Within MACE-MPA-0+D3(BJ) (machine-learned potential), HfWN₂O₂ in C2/m, No. 12 is found to have an average volume per atom of 14.2 A^3/atom.